First-principles data

Task: estimate the HSE result for FeBa2S3 in Pnma.
Answer: calculated minimum vertical gap between the valence and conduction bands 2.45 eV

Task: estimate the r²SCAN result for ScY3O in Pm-3m.
Answer: modulus of rigidity (G) 37.3 GPa, elastic modulus 94.2 GPa, Poisson's ratio 0.26, ρ 4.64 g/cm3, bulk modulus −V(∂P/∂V) 65.8 GPa and elastic anisotropy (universal index) 1.2

Task: estimate the r2SCAN+U shifted to the HSE06 gap result for FeAgRb2F6 in Fm-3m.
Answer: n∞ 1.58, electronic part of the relative permittivity (εel) 2.48, index of refraction at 589 nm 1.60, Abbe coefficient 29, direct absorption edge (α = 1 μm⁻¹) 4.37 eV and calculated blueshift of the absorption onset from the bandgap 0.90 eV

Task: estimate the r2SCAN+rVV10 result for Cu2KCs3P2 in Pm.
Answer: magnitude of the Cu quadrupole coupling constant 57.5 MHz and highest-frequency Cu NQR line 28.8 MHz

Q: What does r2SCAN shifted to the HSE06 gap give for Cu2O3H3Cl in C2/m?
A: The refractive index at 589 nm in a direction 31° from the a axis is 1.83, the refractive index at 589 nm for light polarized along b is 1.85 and the principal index of refraction at λ = 589 nm with vibration direction 58° from c is 1.91.
When Cu2O3H3Cl (paratacamite, R-3) is measured, the refractive index is 1.843 (at 589 nm, in the basal plane).

Task: estimate the r²SCAN result for Ga2AgMg2 in P4/mbm.
Answer: Bader volume averaged over Mg sites 7.0 Å^3, Bader volume averaged over Ag sites 26.2 Å^3 and Bader volume averaged over Ga sites 26.8 Å^3

Task: estimate the r²SCAN result for ZnScY2C in P4/mmm.
Answer: C_abs/V of a small sphere in water (400–700 nm) 15 μm²/μm³ and C_abs/V of a small sphere in water (700–1350 nm) 6.6 μm²/μm³

Q: What does r2SCAN+U give for VCu2Ra2F12 in P-1?
A: The calculated minimum vertical gap between the valence and conduction bands is 1.55 eV and the calculated Eg (with SOC) is 1.55 eV.

Q: What does r²SCAN give for Ca3Cu2Zn4 in C2/m?
A: The average net Bader charge per Ca atom is 1.36 e, the average net Bader charge per Cu atom is -0.75 e and the average net Bader charge per Zn atom is -0.64 e.

Q: What does r2SCAN shifted to the HSE06 gap give for Ba3Te2O9 in R-3c?
A: The ordinary refractive index at 589 nm is 1.92 and the refractive index nc at 589 nm is 1.90.

Task: estimate the HSE result for Bi2MnCl8 in C2/m.
Answer: calculated band gap 3.47 eV

Task: estimate the r²SCAN result for NiY6S5 in C2/m.
Answer: modulus of rigidity (G) 53.5 GPa, elastic modulus 132 GPa, Poisson's ratio 0.23, ρ 4.85 g/cm3, bulk modulus −V(∂P/∂V) 82.6 GPa and elastic anisotropy (universal index) 0.43